vdW-DF3-opt2 predicts that Pb3Sn2Se4Te [R3m] (remark: doubtful: it includes the strain energy of another functional's geometry) has a formation energy of -0.49 eV per atom.

DFT-HSE06 gives zinc-blende AlN (uniaxial strain ∥ [110]: -1%) a calculated band gap of 4.51 eV. In experiments on unstrained AlN (zinc blende, F-43m), the band gap is 5.34 eV (indirect).

HISS gives Ga2O3 [Pnma] (on the lattice of Sc2O3) (remark: doubtful: the cells may differ in a second way, such as a distortion that only some of them made, so their differences needn't come from the stated change) a calculated smallest direct gap of 3.754 eV. Experimentally, unstrained Ga2O3 (β, C2/m) has a smallest direct gap of 4.9 eV (ARPES).

DFT-r2SCAN gives Hg₃S₂Se [No. 15] (in the unit cell of Pb₃S₂Se) (remark: without LO-TO splitting) a highest zone-center phonon of 320 cm⁻¹.

DFT-PBEsol gives WAlO₄ [No. 65] ((010) plane strained biaxially by +3.6%) a density of states within about 0.2 eV of the Fermi level of 0.233 states/eV per atom, an energy relative to the unstrained cell of 43.33 meV/atom and a mean in-plane stress, positive in tension of 17.93 GPa.

DFT-r2SCAN gives Rb₂Li₂GeO₄ [No. 12] a lowest optical phonon at the zone centre (negative if imaginary) of -65.01 cm⁻¹, a mean electronic relative permittivity of 3.388 and a long-wavelength refractive index (mean over directions) of 1.841.

optB86b-vdW gives TaW₂MoP₄ [No. 156] a calculated band gap of 0.00 eV.

DFT-HSE06 gives GeO [No. 44] (at 2 gigapascals) a calculated band gap of 2.80 eV.